Crystal & Symmetry & Case & Method & V/N [Å³/atom] \\
\hline
Sc7B2N5H2 & R3m & - & DFT (r2SCAN) & 11 \\
gallium tungsten nitride Ga2WN4 & R-3 & treated as non-magnetic & DFT (r2SCAN) & 14 \\